Simulation summary

amorphous InGaZnO4, one He atom, at one cell's lowest site, centred 2.49 Å from the nearest atom of the undisturbed glass, closest contact He to O 2.55 Å by PBE0-D3(BJ) on r²SCAN+rVV10 geometries (remark: not checked against measurements; a learned potential made the glass) => insertion energy (from the gas phase, negative when bound) 0.07 eV
silanol-terminated SiO$_{2}$ (α-cristobalite, (101) face) with 4.9 single ≡Si–OH sites per nm², O atom (in C4H12NO3Si; bonded to H and O; accepting 2 H bonds from O, donating an H bond to O) of the adsorbed product of the step O-SiMe2(NMe2)* + O3 → O-SiMe2(NMeCH2-OOOH)* (earlier: SiMe2(NMe2)2 binds at O-H and loses NMe2 as HNMe2), coverage 0.61 per nm² by r²SCAN ΔSCF on r²SCAN+rVV10 geometries (remark: its lab check passed, but had no case like this; the product may have lower forms) => O 1s XPS shift due to initial-state effects, measured from the substrate's own peak 1.97 eV
monoclinic HfO2 (P21/c), interstitial Ti, net spin 1 μB at charge -1 and 0 μB at charge -2 by HSE06 hybrid DFT => mass-weighted lattice relaxation ΔQ between the -1 and -2 charge states 2.71 amu^½ Å, largest single-atom relaxation between charge states -1 and -2 0.15 Å
the reaction SiBr* → Br* + Si* on Mo(110) precovered with 14.3 Si per nm², 1.12 nm² cell by harmonic transition-state theory on optB88-vdW//rev-vdW-DF2 (remark: the same calculation in rev-vdW-DF2 missed its lab check on clean surfaces' barriers; the surface itself rearranges; the layer rearranges into a higher form than its reference, and a lower one may exist; a lower path, on which other bonds change too, may exist) => log10 of the reverse reaction rate per site in s⁻¹ at unit coverages and 300 °C 4.9
reaction Ru(Me-amd)2(CO)2* → Ru(Me-amd)2(CO)* + CO* on Ru(0001) precovered with 10.1 H per nm², 1.59 nm² cell, Me-amd: N,N'-dimethylacetamidinate by rev-vdW-DF2 (remark: this method missed its lab check on clean surfaces' barriers; the search may have missed a lower arrangement of the layer) => reaction barrier measured from the adsorbed reactant 0.29 eV